Simulation summary

| compound | case | method | remark | shortest Al-N distance from the solute [Å] | shortest Al-Ni distance from the solute [Å] | Bader charge of the Al solute [e] | Hirshfeld magnetic moment of the Al solute [μB] | Voronoi volume of the Al solute [Å³] |
|---|---|---|---|---|---|---|---|---|
| substitutional Al at a Si site of the coincidence interface joining Si-terminated NiSi2(111) to N-terminated TiN(111) | most stable site, one solute atom per 0.88 nm², matched at 7:12 surface cells, rotated by 10.9°, TiN strained by -2.8% and -2.8% | r²SCAN | an idealized interface, with no sites tried inside the TiN | 1.92 | 2.38 | 2.19 | 0.00 | 13.2 |